Computed values

crystal  space group  theory  result  measured
LuN₆ScW₂  #146  r²SCAN, of the electrons alone, at long wavelengths  birefringence 0.481; RI 3.345  -
ClIRb  #139  r²SCAN, of the electrons alone, at long wavelengths  birefringence 0.625; RI 1.801  -
potassium tetracyanopalladate(II)  #12  HSE06, of the electrons alone, at long wavelengths  birefringence 0.227; RI 1.499  -
silver(I) iodide  #187  r²SCAN, of the electrons alone, at long wavelengths  birefringence 0.210; RI 2.473  AgI (iodyrite, P63mc): size of the birefringence = 0.01 (single crystal, at 589 nm); AgI (phase not stated): refractive index = 2.21 (at 589 nm)
ClO₆TaTe₂  #166  r²SCAN, of the electrons alone, at long wavelengths  birefringence 0.257; RI 2.118  -
rhombohedral germanium monoselenide  -  r²SCAN, of the electrons alone, at long wavelengths  birefringence 0.266; RI 4.986  GeSe (Pnma): refractive index = 4.25 (at 589 nm)
Br₃ClZn  #15  r²SCAN, of the electrons alone, at long wavelengths  birefringence 1.019; RI 2.083  -
rubidium tetrafluoroborate  #216  r²SCAN, of the electrons alone, at long wavelengths  birefringence 0.000; RI 1.334  RbBF4 (Pnma): refractive index = 1.333 (at 589 nm)
H₄I₃NNa₂  #8  r²SCAN, of the electrons alone, at long wavelengths  birefringence 0.009; RI 1.754  -
Cl₂GeIRb  #8  r²SCAN, of the electrons alone, at long wavelengths  birefringence 0.917; RI 2.254  -
BiLiSe₂  #141  r²SCAN, of the electrons alone, at long wavelengths  birefringence 1.926; RI 4.669  -
S₆Ti₂Zr  #162  r²SCAN, of the electrons alone, at long wavelengths  birefringence 1.221; RI 3.498  -
bismuth uranate  #164  r²SCAN, of the electrons alone, at long wavelengths  birefringence 0.028; RI 2.653  -
CaMgGeO4  Pnma  HSE06, of the electrons alone, at long wavelengths  birefringence 0.042; RI 1.691  -
NaPSn  #156  r²SCAN, of the electrons alone, at long wavelengths  birefringence 0.665; RI 3.004  -
2H-tungsten telluride  -  r²SCAN, of the electrons alone  birefringence 1.336; RI 3.801  -
Na₂O₂STi  #15  HSE06, of the electrons alone, at long wavelengths  birefringence 0.241; RI 1.847  -
BiTeCl  P63mc  r²SCAN, of the electrons alone  birefringence 0.837; RI 2.856  -
BeBr₃K  #71  r²SCAN, of the electrons alone  birefringence 0.039; RI 1.681  -
TlLaSnTe3  Imm2  r²SCAN, of the electrons alone, at long wavelengths  birefringence 0.521; RI 3.700  -
TlScTe2  R-3m  r²SCAN, of the electrons alone  birefringence 0.111; RI 3.314  -
KNa3(SO4)2  P-3m1  r²SCAN, of the electrons alone, at long wavelengths  birefringence 0.003; RI 1.507  -
PbGeBr2Cl2  P1  r²SCAN, of the electrons alone, at long wavelengths  birefringence 0.327; RI 2.042  -
ClO₄Ta  #9  r²SCAN, of the electrons alone, at long wavelengths  birefringence 0.515; RI 2.018  -
sodium tetrathiostannate  #114  r²SCAN, of the electrons alone, at long wavelengths  birefringence 0.025; RI 1.965  -
yttrium metaborate  #29  r²SCAN, of the electrons alone, at long wavelengths  birefringence 0.033; RI 1.840  -
mercury titanate  #12  r²SCAN, of the electrons alone  birefringence 0.466; RI 2.394  -
K₄Po₃  #194  r²SCAN, of the electrons alone, at long wavelengths  birefringence 0.795; RI 2.181  -
lithium zinc thiophosphate  #82  r²SCAN, of the electrons alone, at long wavelengths  birefringence 0.018  -
BiSBr  C2/m  r²SCAN, of the electrons alone  birefringence 0.631; RI 2.676  -
Ag₃NaS₈Sc₄  #164  r²SCAN, of the electrons alone, at long wavelengths  birefringence 0.035; RI 2.845  -
brannerite-type zinc metavanadate  -  r²SCAN, of the electrons alone, at long wavelengths  birefringence 0.313; RI 2.371  -